First-principles data

We ran r²SCAN on NaMg$_2$IO$_6$ (Pnnm) and found that its hole effective mass along c is 1.8 m_0, its m$_h$* along b is 2.7 m_0 and its hole effective mass along the a axis is 8.4 m_0.

We ran r²SCAN+rVV10 on CsAgHgS$_2$ (Cmme) and found that its m$_h$* along b is 0.55 m_0, its hole effective mass along the a axis is 0.94 m_0 and its hole effective mass along c is 1.5 m_0.

When C$_{12}$H$_{19}$NO$_3$ (P1) is calculated with r²SCAN+rVV10, the valence-band hole effective mass at an angle of 5° to a is 16 m_0.

When NaPbSI (R3m) is calculated with r²SCAN+rVV10, the hole effective mass in the ab plane is 1.2 m_0 and the hole effective mass along c is 1.1 m_0.

We ran r²SCAN+rVV10 on C$_{12}$H$_8$Cl$_4$N$_2$ (C2/c) and found that its hole effective mass along the a axis is 0.99 m_0 and its m$_h$* along b is 1.6 m_0.

When Ti₂KBr₈ (P1̄, no. 2) is calculated with r²SCAN+U+rVV10, the effective mass of holes in the [110] direction is 5.6 m_0.

When MgZn$_2$CrN$_4$ (Pmn2$_1$) is calculated with r²SCAN, the m$_h$* along b is 0.92 m_0, the hole effective mass along the a axis is 1.2 m_0 and the hole effective mass along c is 2.1 m_0.

When Cs$_2$RbUSe$_4$ (P2/m) is calculated with r²SCAN+rVV10, the m$_h$* along b is 0.97 m_0, the hole effective mass at 15° from the c axis is 0.99 m_0 and the hole eff. mass (15° from bc-plane normal) is 1.7 m_0.

We ran r²SCAN+rVV10 on SrCaAsI (R3m) and found that its hole effective mass in the ab plane is 1.8 m_0 and its hole effective mass along c is 2.8 m_0.

We ran r²SCAN on CuRhSiS$_4$ (Imma) and found that its hole effective mass along c is 0.84 m_0, its hole effective mass along the a axis is 1.1 m_0 and its m$_h$* along b is 2.3 m_0.

When TbTl₂LiCl₆ (P2₁/c, no. 14) is calculated with r²SCAN+rVV10, the hole effective mass at 5° from the c* axis is 1.2 m_0, the m$_h$* along b is 2.1 m_0 and the valence-band hole effective mass at an angle of 5° to a is 3.2 m_0.

We ran r²SCAN+U on GdFe3(BO3)4 (R32) and found that its hole effective mass in the ab plane is 3.0 m_0 and its hole effective mass along c is 4.5 m_0.

When RbZnInBr$_4$ (P2$_1$/m) is calculated with r²SCAN+rVV10, the m$_h$* along b is 1.1 m_0, the hole effective mass at 4° from the c* axis is 1.4 m_0 and the valence-band hole effective mass at an angle of 4° to a is 3.5 m_0.

We ran r²SCAN on Ca$_2$NiH$_4$ (C2/c) and found that its effective mass of holes in the [10$\bar{1}$] direction is 1.5 m_0, its hole effective mass at 20° from the c* axis is 10 m_0 and its m$_h$* along b is 11 m_0.

We ran r²SCAN on Eu$_3$B$_2$S$_6$ (C2/c) and found that its hole eff. mass (16° from bc-plane normal) is 29 m_0.

We ran r²SCAN+rVV10 on KAgBr$_6$ (P$\bar{1}$) and found that its hole effective mass at 3° from [110] is 0.59 m_0 and its hole effective mass at 22° from [1$\bar{1}$0] is 1.2 m_0.

When BiReO$_4$(OH)$_2$ (P1) is calculated with r²SCAN, the hole effective mass at 20° from [1$\bar{1}$$\bar{1}$] is 0.95 m_0, the effective mass of holes at 24° to the ac-plane normal is 2.4 m_0 and the valence-band hole effective mass at an angle of 19° to a is 4.8 m_0.

We ran r²SCAN+rVV10 on GdI2 (R3m) and found that its hole effective mass in the ab plane is 0.55 m_0 and its hole effective mass along c is 0.77 m_0.

When CuZnGe$_2$O$_6$ (C2/c) is calculated with r²SCAN, the valence-band hole effective mass at an angle of 17° to a is 3.0 m_0, the m$_h$* along b is 3.5 m_0 and the hole effective mass at 17° from the c* axis is 36 m_0.

We ran r²SCAN on Ca$_3$Sn$_2$Si$_4$O$_{14}$ (C2/c) and found that its hole effective mass along c is 5.0 m_0 and its m$_h$* along b is 24 m_0.

We ran r²SCAN+rVV10 on Li3YU2Te6 (C2/m) and found that its m$_h$* along b is 9.6 m_0, its valence-band hole effective mass at an angle of 9° to a is 9.9 m_0 and its hole effective mass at 9° from the c* axis is 23 m_0.

When KTl$_2$VSe$_4$ (I$\bar{4}$2m) is calculated with r²SCAN+rVV10, the hole effective mass in the ab plane is 0.62 m_0 and the hole effective mass along c is 0.96 m_0.

When La2CuTi3O10 (I-4m2) is calculated with r²SCAN, the hole effective mass in the ab plane is 1.7 m_0.

We ran r²SCAN+rVV10 on C$_{12}$H$_{10}$Br$_2$FeN$_2$O$_6$ (P2$_1$/c) and found that its hole effective mass along c is 30 m_0.

When PbCuAsO$_4$ (P$\bar{1}$) is calculated with r²SCAN, the effective mass of holes in the [110] direction is 6.1 m_0, the hole effective mass at 18° from [10$\bar{1}$] is 17 m_0 and the hole effective mass at 10° from [1$\bar{1}$1] is 30 m_0.

When C$_8$H$_8$HoNO$_9$ (P$\bar{1}$) is calculated with r²SCAN+rVV10, the valence-band hole effective mass at an angle of 2° to a is 7.2 m_0 and the hole effective mass m$_h$* at 11° from [010] is 30 m_0.

We ran r²SCAN+U+rVV10 on CoHF$_3$ (P2$_1$/c) and found that its hole effective mass at 2° from the c axis is 17 m_0 and its m$_h$* along b is 18 m_0.

We ran r²SCAN on Na3Tl3OsO8 (C2/m) and found that its m$_h$* along b is 1.2 m_0, its hole effective mass at 3° from the c axis is 1.5 m_0 and its hole eff. mass (3° from bc-plane normal) is 35 m_0.

When CuSeF$_6$ (P$\bar{1}$) is calculated with r²SCAN, the effective mass of holes at 9° to the ac-plane normal is 0.68 m_0, the hole effective mass at 12° from [101] is 2.1 m_0 and the hole effective mass at 5° from [10$\bar{1}$] is 3.7 m_0.

We ran r²SCAN+U+rVV10 on RhCo₂CsCl₈ (R3̄, no. 148) and found that its hole effective mass in the ab plane is 4.8 m_0 and its hole effective mass along c is 9.4 m_0.

We ran r²SCAN on CaB3O4(OH)3·H2O (P21/c) and found that its hole effective mass at 2° from the c axis is 5.0 m_0, its m$_h$* along b is 11 m_0 and its hole eff. mass (2° from bc-plane normal) is 42 m_0.

When YNbRh$_2$Sb$_2$ (Pmn2$_1$) is calculated with r²SCAN, the hole effective mass along the a axis is 0.41 m_0 and the hole effective mass along c is 0.71 m_0.